## the reaction Rh(CH2CHCHCH2)* → Rh(CH2CHCHCH)* + H* on Rh(100)
optB88-vdW//rev-vdW-DF2 results
remark: the same calculation in rev-vdW-DF2 missed its lab check
activation barrier from the adsorbed reactant: 0.55 eV

## 2H-MoTe2:Ru (P63/mmc, [Ru] = 5.4×10²⁰ cm⁻³, 4.17% of Mo sites), no SOC, bulk layered, periodic neutral dopants at the undoped r2SCAN+rVV10 lattice constants, mm2 site
LAK on r²SCAN+rVV10 geometries results
remark: not checked against measurements; another form is close in energy, and other methods may prefer it
shift on doping of the lowest level into which the valence band edge splits: -0.061 eV
spectral weight of the lowest level into which the valence band edge splits: 82 %
shift on doping of the second-lowest level into which the valence band edge splits: 0.220 eV
spectral weight of the second-lowest level into which the valence band edge splits: 9 %

## amorphous In-Ga-Zn-O (In:Ga:Zn = 2:1:2), In atom (with a share of the trapped electrons; neighbours O at 2.08, 2.15, 2.32, 2.33 and 2.47 Å; nearest metal In at 3.04 Å; 1.84 Å from the defect) at an O vacancy with one H 2.3 Å away (charge -1; as H on metal; the missing O was bonded to 2 In and 1 Zn; the metals nearest to the vacant site are In at 1.6 Å, In at 1.8 Å, Zn at 2.3 Å, Zn at 2.8 Å and Zn at 3.3 Å)
LAK ΔSCF on r²SCAN geometries results
remark: not checked against measurements; a learned potential made the glass; metals trap two of the electrons, and in HSE06 such forms are almost never as stable as charge +1; without the cell's charged background, about 0.2 eV higher per unit of positive charge
core-level In 3d binding-energy shift (relative to its element's mean in the defect-free film): -0.40 eV

## hydroxylated α-cristobalite SiO2(101) (single silanols, 4.9 OH/nm²), band of the rock of CH3 bonded to Si (mixed with the antisymmetric Si-C stretch of CH3 bonded to Si; the 3rd highest in wavenumber of 3 such; 2 modes per cell) at the reacting site before the step O-SiMe3* + ZrCl4 → O-ZrCl3* + SiMe3Cl (earlier: SiMe3(NMe2) binds at O-H and loses NMe2 as HNMe2), 1.6 nm² surface cell
rev-vdW-DF2 results
remark: such values missed their lab check in r2SCAN+rVV10; less sure, as it couples to atoms that were held
harmonic wavenumber (intensity-weighted mean): 659 cm-1

## Hf_Si defect 3.4 Å beneath the Si/Ti-terminated (210) surface of TiSi, b < c < a setting
rev-vdW-DF2 results
height of Hf above the clean surface's top atoms: -3.11 Å
displacement of Hf from the lattice site: 0.37 Å
distance from Hf to the nearest Ti: 2.59 Å
distance from Hf to the nearest Si: 2.60 Å
Bader charge of Hf: 0.22 e
largest displacement of a host atom: 0.41 Å

## transition state for B diffusion into Si-terminated ZrSi2(021), axes c < a < b, 1.6 B atoms/nm², between its most stable site up to 2.58 Å deep and that 2.58 to 5.16 Å deep
rev-vdW-DF2 results
remark: the saddle leads to a state with a displaced host atom
height of B above the clean surface's top atoms: -4.56 Å
distance from B to the nearest Si: 1.94 Å
distance from B to the nearest Zr: 2.55 Å
Bader charge of B: -1.36 e

## H-covered Si(001)-2×1, reaction GeH3(g) + H* → GeH4(g) (abstraction by a radical) at a surface Ge atom next to Si, 2.36 nm² cell
r²SCAN+rVV10 results
zero-point correction to the activation barrier (from the adsorbed state): -0.03 eV
zero-point correction to the transition-state energy (relative to the separated reactants): 0.00 eV
zero-point correction to the adsorption energy before reaction: 0.03 eV
zero-point correction to the reaction energy (from the separated reactants to the separated products): 0.06 eV

## molybdenum interstitial in amorphous Ge2As3Se5, q = 0, mean over supercells
DD-PBE0 on r²SCAN geometries results
remark: not checked against measurements; a learned potential made the glass; charge or spin leaves the guest in some cells; the guest binds to a flaw of the glass in some cells; a lower path may be missing; a saddle is unconfirmed
barrier to migrate 10 Å from its lowest site: 2.44 eV

## zinc-blende gallium arsenide, gallium-site gold (Au_{Ga}), M_tot = 2 μ_B at q = 0, M_tot = 1 μ_B at q = -1
DFT-HSE06 results
remark: the spin is unsure; from an extrapolated curve; such barriers missed their lab check, and real ones can be far lower
classical capture barrier from the configuration-coordinate curves (electron capture at charge 0): 1.44 eV
classical capture barrier from the configuration-coordinate curves (hole capture at charge -1): 0.21 eV

## amorphous HfO2 on amorphous InGaZn4O7, In atom (bonded to 5 O at 2.04 to 2.32 Å; 3.1 Å from the defect's centre; 0.5 Å into the amorphous InGaZn4O7 from the interface) at an O vacancy (charge +2; 2.0 Å into the amorphous InGaZn4O7 from the interface) in a stack
HSE06 ΔSCF results
remark: atoms' shifts narrowly missed their lab check; one small model of the interface; includes a wider rearrangement of the stack; atoms move off their sites
core-level In 3d binding-energy shift (relative to the same atom without the defect): 0.63 eV

## Ga2O3 in the amorphous phase, O atom (bonded to 3 Ga; 3.34 Å from the defect) at an O vacancy (charge +2; the missing O was bonded to 2 Ga; nearest metals Ga at 2.5 Å, Ga at 2.9 Å, Ga at 3.2 Å, Ga at 3.4 Å and Ga at 3.6 Å)
DFT-r2SCAN results
remark: not checked against measurements; a learned potential made the glass; includes a lasting rearrangement of the glass; without the cell's charged background, about 0.2 eV higher per unit of positive charge; with the core hole its sign may differ
initial-state O 1s binding-energy shift (relative to its element's mean in the defect-free film): 0.74 eV
initial-state O 1s binding-energy shift (relative to the same atom without the defect): -0.16 eV

## F-for-O substitution in amorphous Ga-Zn oxide with 1 Ga to every 2 Zn, average over sites
DFT-r2SCAN results
remark: a learned potential made the glass; not checked against measurements
reaction energy of filling the O vacancy (negative if favourable) (from ½F2, charge 0 when empty and +1 when filled, Fermi level at the conduction band minimum): -4.51 eV
reaction energy of filling the O vacancy (negative if favourable) (from ½F2, charge +2 when empty and +1 when filled, Fermi level at the conduction band minimum): -4.92 eV

## gas-phase dissociative electron attachment e⁻ + RhCp(CO)(thf) → RhCp(CO)⁻ + THF, thf: tetrahydrofuran
ωB97M-V//ωB97X-D3(BJ) results
remark: not checked against measurements
thermochemical threshold energy at 0 K: -0.46 eV

## gaseous AsH(tBu), name: (tert-butyl)hydridoarsenic
G0W0@ωB97X-D3(BJ)//ωB97X-D3(BJ) results
remark: not checked against measurements
binding energy of occupied level 13 (counted from the highest, with levels of like energy grouped): 20.0 eV
binding energy of occupied level 14 (counted from the highest, with levels of like energy grouped): 22.5 eV
binding energy of occupied level 15 (counted from the highest, with levels of like energy grouped): 25.6 eV

## amorphous In-Ga-Zn-O (In:Ga:Zn = 1:2:1), O atom (bonded to 1 In, 1 Ga and 2 Zn; 3.43 Å from the defect) at interstitial H (charge -1; as a hydroxyl; nearest metals Ga at 2.5 Å, Ga at 2.5 Å, Ga at 2.8 Å, In at 2.8 Å and In at 3.0 Å)
HSE06 on r²SCAN geometries results
remark: such values missed their lab check; a learned potential made the glass; it may ionize in a larger cell; metals trap two of the electrons, and in HSE06 such forms are almost never as stable as charge +1; includes a lasting rearrangement of the glass; the sign means little, as η is near 1
quadrupole coupling C_Q of ¹⁷O: -3.62 MHz

## NiSi2 (Fm-3m), randomly placed Cl atoms on Si sites, 5.8 per 100 lattice sites, or 9% of the Si sites, atoms at rest, averaged over directions
LDA + Kubo-Greenwood on PBEsol geometries results
remark: many defects may have changed form on relaxing
residual resistivity: 115 μΩ cm
residual resistivity per defect concentration: 20 μΩ cm per % of sites

## clean Ge(001)-(2×1) surface, reaction SnH4(g) → SnH3* + H* (dissociative adsorption; SnH3 goes to the Sn atom and H to the Ge atom) at the two atoms of one dimer (bare Ge and bare Sn), 2.56 nm² supercell
r²SCAN+rVV10 results
Sn-Sn distance at the transition state (a bond that the reaction forms): 3.52 Å
H-Ge distance at the transition state (a bond that the reaction forms): 1.62 Å
Sn-H distance at the transition state (a bond that the reaction breaks): 2.15 Å
lower bound on the transition state's imaginary frequency: 129 cm-1

## amorphous Ga-Zn oxide (Ga:Zn = 1:5), Zn atom (bonded to 4 O; 3.00 Å from the defect) at an O vacancy (charge +2; the missing O was bonded to 4 Zn; nearest metals Zn at 2.1 Å, Zn at 2.4 Å, Zn at 2.6 Å, Zn at 3.0 Å and Ga at 3.2 Å)
HSE06 on r²SCAN geometries results
remark: such values missed their lab check; a learned potential made the glass; includes a lasting rearrangement of the glass; the sign means little, as η is near 1
quadrupole coupling C_Q of ⁶⁷Zn: -24.5 MHz

## hydroxyl-covered monoclinic HfO2(-111) with OH densities of 2.3 nm⁻² (terminal) and 2.3 nm⁻² (bridging), C atom (in C5CrO5; bonded to O and Cr; C-O 1.15 Å, C-Cr 1.84 Å) of the adsorbed product of the step Cr(CO)6 → Cr(CO)5* + CO, at a coverage of 0.76/nm²
HSE06 ΔSCF on r²SCAN+rVV10 geometries results
remark: not checked against measurements; the product may have lower forms; less sure, as electrons probably drifted into a level that the hole pulls down
core-level C 1s binding-energy shift (relative to C bonded to O and Cr in gaseous Cr(CO)6): -1.72 eV

## Si(100)-2×1 with the dangling bond of every dimer atom saturated by one Cl, etch step Cl2(g) → Cl (held as an anion, near the surface but with no covalent bond to it) + Cl (on the site's neighbour Si and the site's own Si), with the surface's Si-Si (the named bond) parted (the first reaction of Cl2 near the Si-Si back bond of (*Ge)(*Si)SiCl2; once the site has reacted with 1 Cl2; Ge in place of one of the site's Si neighbours), cell area 1.18 nm²
HSE06-D3(BJ)//r²SCAN+rVV10 results
remark: not checked against measurements; includes the strain of a crowded layer
adsorption energy before reaction (negative if bound): -0.21 eV
reaction energy (from the separated reactants to the product): 0.48 eV

## free-standing (-111) slab of monoclinic (P21/c) Hf0.5Zr0.5O2 with 6 cation layers, Hf and Zr in alternate planes, bare, doped with 1 Y for Hf and 1 interstitial H per 44 Å² cell, dopants in the middle layers
r²SCAN+rVV10 results
remark: not checked against measurements; the k-mesh can miss a band edge
ionisation energy (face with the higher vacuum level): 6.87 eV
ionisation energy (face with the lower vacuum level): 6.71 eV
electron affinity (face with the higher vacuum level): 2.90 eV
electron affinity (face with the lower vacuum level): 2.74 eV
computed band gap (counting any surface states): 4.0 eV

## amorphous In-Ga-Zn-O (In:Ga:Zn = 1:3:6), Zn atom (bonded to 4 O; 2.19 Å from the defect) at an O vacancy (charge +2; the missing O was bonded to 1 In and 3 Zn; nearest metals Zn at 2.2 Å, Zn at 2.2 Å, Zn at 2.3 Å, In at 2.4 Å and Zn at 3.0 Å)
HSE06 on r²SCAN geometries results
remark: such values missed their lab check; a learned potential made the glass; includes a lasting rearrangement of the glass
quadrupole coupling C_Q of ⁶⁷Zn: 21.0 MHz

## Mg-substituted Mo(111) (one host atom replaced in the top layer)
rev-vdW-DF2 results
height of Mg above the clean surface's top atoms: 0.48 Å
displacement of Mg from the lattice site: 0.48 Å
distance from Mg to the nearest Mo: 2.87 Å
Bader charge of Mg: 1.17 e
largest displacement of a host atom: 0.08 Å

## SiC (P63mc), 6H polytype, in shear on (0001) along [1-100], other stresses relaxed
RPBE results
remark: not checked against measurements; the crystal gives way abruptly
engineering shear strain at the peak stress: 26.2 %